Simulation summary

Crystal, Symmetry, Case, Method, Holes' deformation potential [eV]
Cu2AuVSe4, #112, -, "strained cells' levels (r2SCAN, without spin-orbit coupling)", 0.8
SnSe2, #227, "temperature: 900, bands: hse06, carriers: holes, doping: 19", "strained cells' levels (r2SCAN, without spin-orbit coupling)", 1.3
AgCu3O2, #166, "temperature: 600, bands: hse06, carriers: holes, doping: 19", "strained cells' levels (r2SCAN, without spin-orbit coupling)", 3.1
Cu2HfSe3, #12, "temperature: 900, bands: hse06, carriers: holes, doping: 19", "strained cells' levels (r2SCAN, without spin-orbit coupling)", 1.8
Ag3NSeO3, #161, -, "strained cells' levels (r2SCAN, without spin-orbit coupling)", 1.7
Sr5Cu2O8, I4/mmm, -, "strained cells' levels (r2SCAN, without spin-orbit coupling)", 1.7
CuAu3Ga2Al2Te8, #3, -, "strained cells' levels (r2SCAN, without spin-orbit coupling)", 1.8
ZnPbP8, #129, "temperature: 600, bands: hse06, carriers: holes, doping: 19", "strained cells' levels (r2SCAN, without spin-orbit coupling)", 1.4
CuZn2Au3Si2Te8, P-4, "temperature: 600, bands: hse06, carriers: holes, doping: 19", "strained cells' levels (r2SCAN, without spin-orbit coupling)", 2.3
Cu2CdP8, #14, "temperature: 300, bands: hse06, carriers: holes, doping: 19", "strained cells' levels (r2SCAN, without spin-orbit coupling)", 1.8
Cu2HgTiSe4, #121, "temperature: 600, bands: hse06, carriers: holes, doping: 19", "strained cells' levels (r2SCAN, without spin-orbit coupling)", 1.3
Sb2TeSe2, #164, "temperature: 600, bands: hse06, carriers: holes, doping: 19", "strained cells' levels (r2SCAN, without spin-orbit coupling)", 5.4
GeAsTe3, R-3, "temperature: 600, bands: hse06, carriers: holes, doping: 19", "strained cells' levels (r2SCAN, without spin-orbit coupling)", 1.7
CrZr6I12, #148, "temperature: 900, bands: hse06, carriers: holes, doping: 19", "strained cells' levels (r2SCAN, without spin-orbit coupling)", 0.5
AgSe, #61, "temperature: 300, bands: hse06, carriers: holes, doping: 19", "strained cells' levels (r2SCAN, without spin-orbit coupling)", 3.3
YGeSbTe4, #8, -, "strained cells' levels (r2SCAN, without spin-orbit coupling)", 2.1